linear response in r2SCAN run on tetragonal N5Y4Zr (space group I4/mmm, #139) finished: electron-phonon coupling strength = 0.40
r2SCAN run on NbVP (space group Pnma), (112) surface finished: workfunction = 4.16 eV
r2SCAN run on MnP-type MoAs (space group Pnma) finished: 300 K resistivity of 8-nm-wide square nanowires from r2SCAN, corrected for spin-orbit interaction where applicable = 63.2 μΩ cm, r2SCAN Drude scattering time τ of electrons at 300 K, including any SOC correction = 9.3 fs, phonon contribution to the electrical resistivity at 77 K (Ziman formula) = 8.43 μΩ cm, unscreened plasma frequency (r2SCAN, spin-orbit corrected where applicable) = 3.06 eV, r2SCAN phonon-limited temperature coefficient of resistivity α at 300 K with any correction for spin-orbit coupling = 0.365 % per K, maximum-to-minimum directional resistivity ratio from r2SCAN with any spin-orbit coupling correction = 1.85
r2SCAN+U run on monoclinic CrMgO7P2 (space group C2, #5) finished: piezoelectric charge coefficient d33 along the direction of its maximum = 6.9 pC/N, maximum longitudinal piezoelectric stress coefficient = 0.82 C m⁻², maximum effective transverse piezoelectric coefficient e31,f = 1.52 C m⁻², hydrostatic piezoelectric strain constant = 0.6 pC/N, minimum principal piezoelectric strain coefficient for a field along the polar axis = -0.2 pC/N, maximum shear piezoelectric coefficient = 18.7 pC/N
HSE06 run on trigonal Ge4O9Sr (space group P321, #150), temperature: 300 finished: four-phonon scattering rate normalized to the total rate for heat-carrying phonons at 300 K (BTE at the HSE06 level) = 10.4 %, phonon MFP at 50% of cumulative κL at 300 K from the HSE06 Boltzmann transport equation = 3.7 nm
r2SCAN run on Hf3GaN (space group Cmcm) finished: min. plasma freq. over all directions = 2.36 eV, maximum plasma frequency over all directions = 5.66 eV, plasma frequency along the a axis = 5.66 eV, plasma frequency along the b axis = 2.36 eV, plasma frequency for light polarized along c = 3.54 eV, square root of the Fermi-surface average of v_F² = 4.72 10⁵ m/s
derived from Eliashberg theory (on r2SCAN's linear response, with PBEsol's spin-orbit correction) run on tungsten aluminium boride MAB phase finished: depairing current density Jd of the defect-free crystal = 0.00 MA/cm²
a thermal average over PBEsol's bands (fitted to HSE06's) run on monoclinic AgCl4Rb (space group C2/c, #15) finished: n-type conductivity effective mass from HSE06 bands = 7.034 m0
HSE06 run on rhombohedral InScTe2 (space group R-3m, #166) (remark: without scattering by electrons) finished: κL along a at 300 K (HSE06, BTE) = 1.17 W/mK, HSE06 phonon thermal conductivity in the b direction at 300 K from Boltzmann transport theory = 1.17 W/mK, c-axis lattice thermal conductivity at 300 K from the Boltzmann transport equation with HSE06 = 0.74 W/mK, average lattice thermal conductivity without isotope scattering at 300 K from the Boltzmann transport equation using HSE06 = 1.03 W/mK, phonon thermal conductivity in the direction of highest conductivity at 300 K from HSE06 Boltzmann transport calculations = 1.17 W/mK
HSEsol run on monoclinic NKN (space group Pm, #6) finished: calculated Eg (direct) = 3.72 eV, density = 4.63 g cm⁻³, energy relative to the most stable decomposition products = 10 meV/atom [experiment: Na0.5K0.5NbO3 (alloy, Amm2): density = 4.46 g/cm³ (ceramic, hot pressed, 98.9% dense)]
HSE06 run on Sc2MoO6 (space group P321), temperature: 300 finished: c-axis lattice thermal conductivity at 300 K from the Boltzmann transport equation with HSE06 = 2.54 W/mK
r2SCAN run on (100) cubic In5LiO8 surface (space group F-43m, #216) (remark: may be polar) finished: specific surface energy = 0.98 J m-2
HSE06+D3 run on ilmenite sodium metabismuthate (space group R-3, #148) finished: magnetization M = 0.00 μ_B/atom
r2SCAN run on La3GaO6 (space group Cmc21) finished: max. k_t² = 0.0 %, piezoelectric charge coefficient d33 along the direction of its maximum = 1.8 pC/N, maximum longitudinal piezoelectric stress coefficient = 0.09 C m⁻², maximum effective transverse piezoelectric coefficient e31,f = 0.35 C m⁻², maximum longitudinal piezoelectric voltage coefficient = 11.5 mV m/N, max. harvester FoM e31,f²/ε = 0.8 GPa
r2SCAN+rVV10 run on monoclinic hafnium tungstate (space group C2/m, #12) finished: V/N = 14.2 Å^3/atom
HSE06 run on tetragonal Ag2HgSiTe4 (space group I-42m, #121) finished: calculated bandgap = 0.68 eV
r2SCAN, from the Fermi surface run on tetragonal GePt5Zn (space group P4/mmm, #123) finished: mean intraband plasma frequency = 5.28 eV
r2SCAN run on (132) orthorhombic In5ZnZr6 surface (space group Cmmm, #65) finished: workfunction = 4.16 eV
r2SCAN run on triclinic BGGS (space group P1, #1) finished: density = 3.80 g cm⁻³, energy relative to the most stable decomposition products = -9 meV/atom, cohesive energy per atom = 4.04 eV atom⁻¹ [experiment: BaGa2GeS6 (trigonal, R3): density = 3.89 g/cm³ (calculated from lattice parameters, X-ray)]
r2SCAN run on cubic O4Tl3 (space group Fd-3m, #227) finished: density = 9.97 g cm⁻³, energy relative to the most stable decomposition products = 34 meV/atom, cohesive energy per atom = 3.26 eV atom⁻¹, N(EF) = 0.25 per eV per atom
r2SCAN run on orthorhombic BaPd (space group Cmcm, #63) finished: magnetization M = 0.00 μ_B/atom
r2SCAN run on cubic CoSc (space group Pm-3m, #221) finished: shear elastic modulus = 67 GPa, elastic modulus (E) = 165 GPa
r2SCAN run on (121) tetragonal BeCd4Te5 surface (space group I-4, #82) finished: specific surface energy = 0.40 J m-2
a fit to the RPA's screening (on r2SCAN's bands) run on aragonite-type lanthanum orthoborate finished: inverse screening length = 1.43 Å⁻¹